Simulation summary

- RuNi4Ga5 (P4/mmm): r2SCAN+rVV10 computed band-gap energy 0.00 eV